Computed values

1. In6P3AsSb2 (Pm): DFT (PBEsol) volume 28.7 Å³ per atom
2. HfZrO4 (P-4m2), +2.4% biaxial strain in the (001) plane: PET-OMAD-S (machine-learned potential) energy relative to the unstrained cell 21.13 meV/atom, mean in-plane stress, positive in tension 12.44 GPa
3. Ba1 H3 K1 (Pm-3m): DFT (PBEsol) (remark: without LO-TO splitting) highest zone-center phonon 1214 cm⁻¹
4. Fe4 In2 Nb1 Ta1 (R-3m): DFT (PBE) density 10.50 g/cm³, mean distance to the nearest neighbour 2.650 Å, lattice constant a 4.332 Å, lattice constant c 21.22 Å, mean distance from the In site to its 8 nearest neighbours 2.653 Å